HSE06+D3 gives Ag$_{2}$GeSeS$_{2}$ [Cmc2$_{1}$] a theoretical band gap E$_{g}$ of 1.59 eV. perturbation theory (r2SCAN) gives SbAsTe$_{3}$ [C2/m] an electronic contribution to the dielectric constant as entered in AMSET of 33.8. HSE gives tellurium disulfide [R$\bar{3}$m] a theoretical direct band gap of 1.39 eV, a density of 3.83 g cm⁻³ and an energy relative to the most stable decomposition products of 190 meV atom⁻¹. phonons alone in PBEsol, with the spins held in order, at 300 K gives hcp nickel [P6$_{3}$/mmc] a phonon-limited electron mean free path at 300 K of 57.4 nm and an electron-phonon resistivity ρ$_{e}$-ph at T = 300 K of 2.35 micro-ohm cm. As measured, Ni (Fm-3m) has a resistivity of 6.84 μΩ cm (300 K, bulk).